Computed values

## ordered Ta0.5Nb0.5As (#44), under biaxial strain of +1.2% in the (001) plane
HSE results
strain energy: 5.099 meV/atom
mean in-plane normal stress in the tension-positive convention: 4.080 GPa

## Bi3RuSc2O9 (P-3m1)
GGA-PBEsol results
volume per atom: 13 Å³ per atom

## In4NP2Sb (#156), P3m1 configuration, 20% heteroatomic pairs
MS-PBEl results
calculated energy gap: 0.0 eV

## Al5Ni2Mn (#139)
SOGGA results
calculated energy gap: 0.0 eV